Computed values

Formula, System, Theory, Remark, Result
Ti substituting for Si at the coincidence interface of tetragonal MoSi2(110) with β-Si3N4(0001), "one solute atom per 0.53 nm², matched at 3:1 surface cells, rotated by 29.9°, Si3N4 strained by 3.1% and 2.8%", r²SCAN, "not checked against measurements; an idealized interface, with no sites tried inside the Si3N4; may not be fully relaxed; the fracture surfaces are metastable; includes a transfer of charge that parted faces wouldn't have", free-surface segregation energy from a substitutional site in bulk MoSi2 (negative if bound) (solute on the Si3N4 fracture surface) -0.90 eV
S substituting for Mo at the coincidence interface of tetragonal MoSi2(110) with TiN(001), "one solute per 1.06 nm² of interface, lattice-matched at 6:12 surface cells with a 1.7° twist, mismatch strain of 2.7% and -3.8% taken up by TiN", r²SCAN, "not checked against measurements; an idealized interface, with no sites tried inside the TiN", free-surface segregation energy from a substitutional site in bulk MoSi2 (negative if bound) (solute on the MoSi2 fracture surface) -5.95 eV